Calculated properties

According to HSE06, ZnGa2S2Te2 (P1) has an E_form of -0.64 eV/atom.
According to LDA, an ultrathin sheet of orthorhombic S3 Ti1 (Cmcm) (1 layer thick) (remark: doubtful: it includes the strain energy of another functional's geometry) has an E_form of -1.21 eV/atom.
At the MACE-MPA-0 (machine-learned potential) level, tetragonal In1 Ir8 (I4/mmm) shows an E_form of 0.06 eV/atom.
According to r2SCAN, FeCoNi2Pt4 (I4/mmm) has an E_form of -0.22 eV/atom.
According to r2SCAN, tetragonal C2 Cr1 Nb2 W1 (P4mm) has an E_form of -0.41 eV/atom.
At the HSE06 level, tetragonal Ir2 Ti3 W1 (P4/mmm) (remark: doubtful: it includes the strain energy of another functional's geometry) shows an E_form of -0.73 eV/atom.
According to PBEsol, monoclinic La6 P1 Sb5 (C2/m) has an E_form of -1.29 eV/atom.
According to PBEsol, orthorhombic Ag1 Al1 S2 (Pna2_1) has an E_form of -0.77 eV/atom.